DFT results

With r2SCAN+rVV10, we obtain for a Sm2BiO2(001) slab (space group I4/mmm) a work function of 5.39 eV.
With G0W0 with spin-orbit coupling, we obtain for MgHgSe2 (space group I-42d) a computed band gap of 1.87 eV.
Calculations on Ge2IrSi21O48 (space group C2) with r2SCAN yield an energy of formation of -2.77 eV per atom.
With r2SCAN, we obtain for Co3In2O8 (space group C2/m) a bulk modulus of 203 GPa.